Computed values

crystal	symmetry	system	method	remark	total spin magnetic moment of the cell [μB]	maximum spin magnetic moment on a single atom [μB]
Mg3S2Se	No. 156	sulfur-site bismuth (Bi_S) (site 2 of 2), 1 in 8	PBE+D3(BJ)	doubtful: the moment doesn't fit the electron count, so bands are partly filled on this k-mesh	0.777	0.190
KLaFeTaO6	P4mm	N substituting for O (site 1 of 4), 8.33% N	HSE03	not the ground state	9	3.705
tolbachite (CuCl2)	-	copper-site gold (Au_Cu), 25% Au	PBE+D3(BJ)	doubtful: the moment doesn't fit the electron count, so bands are partly filled on this k-mesh	2.706	0.462
3C-SiC	No. 216	silicon-site indium (In_Si), 1 in 27	DFT (LDA)	doubtful: the moment doesn't fit the electron count, so bands are partly filled on this k-mesh	0.769	0.059
FeSbO4	No. 65	oxygen-site fluorine (F_O) (next to 1 Fe and 2 Sb), 1 in 16	DFT-PBEsol	doubtful	0.016	3.663
CuNiO4	No. 74	nickel-site gallium (Ga_Ni), 1 in 4	DFT (r2SCAN)	-	2.973	0.353
BiNaF4	No. 166	bismuth-site cadmium (Cd_Bi), 1 in 4	DFT-PBE	-	0.996	0.074
VWNb2O8	No. 10	oxygen-site fluorine (F_O) (next to 1 Nb and 2 V), 12.5% F	hybrid DFT (HSE06)	doubtful: the cell's symmetry or starting geometry may have kept it from a lower structure	1.04	1.421
Sn3GeO8	No. 65	neutral vacancy on the tin sublattice (V_Sn) (site 1 of 2), 24-atom cell	vdW-DF-C09	-	3.982	0.711
Ga2TeSe	No. 164	neutral vacancy on the gallium sublattice (V_Ga) (next to 1 Ga and 3 Te), 32-atom cell	PBE+D3(BJ)	doubtful: the moment doesn't fit the electron count, so bands are partly filled on this k-mesh	0.556	0.087
GaAl3N4	No. 221	neutral vacancy on the nitrogen sublattice (V_N) (next to 6 Al), 32-atom cell	DFT-PBEsol	doubtful	0.405	0.012
alpha-RbAlF4	P4/mbm	Zn substituting for Al, 1 in 4	MS2	-	1	0.247